First-principles data

Compound; Space group; System; Theory; Remark; Result
unsupported 6-cation-layer slab model of the brookite TiO2 (100) surface; -; indexed on a 9.2 × 5.4 × 5.1 Å cell, in-plane lattice relaxed, with areas as cut, bare; r2SCAN+rVV10; not checked against measurements; "mean cation Bader charge in cation layer 1 (counted from the surface, mean of both faces) 2.25 e; mean cation Bader charge in cation layer 2 (counted from the surface, mean of both faces) 2.35 e; mean cation Bader charge in cation layer 3 (counted from the surface, mean of both faces) 2.35 e"
α-Al2O3; R-3c; interstitial C, charge +1, spin 1/2, about C1 symmetry, nucleus: Al with 6 O at 1.82 to 2.11 Å, 2.77 Å from the atom with the most spin; PBEsol on HSE06 geometries; "this charge is never the stable one; the isotropic part lacks core polarization"; "isotropic ²⁷Al hyperfine coupling a 36.2 MHz; axial ²⁷Al hyperfine coupling b (A∥ = a + 2b) 2.00 MHz"
MgO in the rock-salt structure with Be occupying 4 of the 16 Mg sites in the cell; -; one quasi-random cell, (001) film clamped to the lattice of VN, space group P1, pseudocubic axes a ≤ b; DFT-PBEsol; "the same calculation in r2SCAN+rVV10 missed its lab check; r2SCAN+rVV10 missed a lab check of how strain shifts anatase's soft mode"; "soft-mode frequency along a 395 cm-1; soft-mode frequency along b 165 cm-1; soft-mode frequency along c 241 cm-1; soft-mode share of the ionic permittivity along a 0.12; soft-mode share of the ionic permittivity along b 0.10; soft-mode share of the ionic permittivity along c 0.16"
sphalerite-structure Al0.83Sc0.17N:In (12.5 at.% of cations); -; stress-free, one quasi-random Al34Sc8In6N48 cell; DFT-PBEsol; not checked against measurements; lattice constant a 4.527 Å